First-principles data

| Compound | Symmetry | System | Theory | Density of states within about 0.2 eV of the Fermi level [states/eV per atom] |
|---|---|---|---|---|
| Pt5Pd | C2/m, no. 12 | under 7.5 GPa pressure | SCAN | 1.571 |